- PbGeS2 (space group Amm2, #38): rVV10 (remark: without LO-TO splitting) highest-frequency Γ mode without LO–TO splitting 303 cm-1
- La2NiZn (space group Amm2), +3% biaxial strain in the (001) plane, other dimensions held: r²SCAN (remark: without LO-TO splitting) highest-frequency Γ mode without LO–TO splitting 156 cm-1
- ordered Si0.4375Ge0.5625 (space group P3m1, #156): Tersoff (force field) (remark: without LO-TO splitting) highest-frequency Γ mode without LO–TO splitting 503 cm-1
- SbP3O4F4 (space group P1, #1), fixed SbAs3O4F4 cell: rVV10 (remark: without LO-TO splitting) highest-frequency Γ mode without LO–TO splitting 865 cm-1
- TiPd3Si8 (space group Pm-3m, #221): r²SCAN (remark: without LO-TO splitting) highest-frequency Γ mode without LO–TO splitting 376 cm-1
- Zn2N (space group Pnnm, #58): r²SCAN (remark: without LO-TO splitting) highest-frequency Γ mode without LO–TO splitting 405 cm-1
- Sn5Si2C (space group Cmm2): r²SCAN (remark: without LO-TO splitting) highest-frequency Γ mode without LO–TO splitting 719 cm-1
- Zr4RhCu (space group Cmmm, #65): MACE-MPA-0 (machine-learned potential) (remark: without LO-TO splitting) highest-frequency Γ mode without LO–TO splitting 197 cm-1